1. TiCu2Ga [Fm-3m], Zn_{Cu}, 1 of 16 replaced: mBEEF electronic DOS in a window of about ±0.4 eV centered on the Fermi energy 0.411 states/eV per atom
2. Sr4Ti4O11 [Pmm2]: r2SCAN electronic DOS in a window of about ±0.4 eV centered on the Fermi energy 0.242 states/eV per atom, spin polarization around the Fermi energy 27.09 %, maximum local spin moment 0.263 Bohr magnetons
3. Ni6In2BiSb [P-6m2], neutral V_{Ni} (next to 2 In, 6 Ni and 3 Sb), 30-atom host supercell: LDA electronic DOS in a window of about ±0.4 eV centered on the Fermi energy 0.622 states/eV per atom
4. SrZn2Al6 [P4/mmm], La_{Sr}, 1 of 4 replaced: r²SCAN+SOC (remark: doubtful) electronic DOS in a window of about ±0.4 eV centered on the Fermi energy 0.391 states/eV per atom
5. Ti6NbBi [Amm2], neutral V_{Ti} (site 3 of 4), 32-atom host supercell: PBEsol electronic DOS in a window of about ±0.4 eV centered on the Fermi energy 1.304 states/eV per atom
6. La3TiSb5 [P63/mcm]: r²SCAN+rVV10 electronic DOS in a window of about ±0.4 eV centered on the Fermi energy 0.312 states/eV per atom
7. Fe7PtNi6 [P4/mmm], Co_{Ni} (site 2 of 3), dopant: Co, 16.7%: WC electronic DOS in a window of about ±0.4 eV centered on the Fermi energy 0.939 states/eV per atom, spin polarization around the Fermi energy -30.08 %, cell spin magnetic moment 23.07 Bohr magnetons, maximum local spin moment 2.638 Bohr magnetons
8. Au2Cu2Sn [I4mm]: LDA electronic DOS in a window of about ±0.4 eV centered on the Fermi energy 0.288 states/eV per atom
9. ScNi2Si [P63/mmc], neutral V_{Sc}, 32-atom host supercell: HSE12 electronic DOS in a window of about ±0.4 eV centered on the Fermi energy 0.346 states/eV per atom
10. NbW2MoCo8 [P-4m2], Ti substituting for W, 1 in 4: r2SCAN electronic DOS in a window of about ±0.4 eV centered on the Fermi energy 1.056 states/eV per atom, spin polarization around the Fermi energy -20.81 %, cell spin magnetic moment 29.7 Bohr magnetons, maximum local spin moment 1.832 Bohr magnetons
11. La6AgGa [C2/m]: PBEsol electronic DOS in a window of about ±0.4 eV centered on the Fermi energy 1.218 states/eV per atom
12. V2ZnN [R-3m], neutral Vac_{Zn}, 28-atom host supercell: OFR2 electronic DOS in a window of about ±0.4 eV centered on the Fermi energy 0.658 states/eV per atom